Calculated properties

With LDA, we obtain for Re on the W site (Re<sub>W</sub>) in Al<sub>5</sub>W [P6<sub>3</sub>22] (25% Re doping) a DOS near E<sub>F</sub> (about ±0.4 eV) of 0.203 states/eV per atom. With PET-MAD-S 1.6+D3(BJ) (machine-learned potential), we obtain for TaRb<sub>2</sub>FrTe<sub>4</sub> [I-42m] a formation energy per atom of -0.95 eV per atom. With HSE06, we obtain for tetragonal silver indium selenide a calculated largest eigenvalue gap in the neighborhood of the Fermi level of 0.935 eV and a calculated ε(lowest unoccupied) − ε(highest occupied) of 0.935 eV. In the lab, it shows a band gap of 1.18 eV. Calculations on K2Li3AgV2O8 [P-4] with r2SCAN yield a ΔH<sub>mix</sub> relative to KAg<sub>2</sub>VO<sub>4</sub> (I-42m) and KLi<sub>2</sub>VO<sub>4</sub> (I-42m) of -2.658 meV atom⁻¹.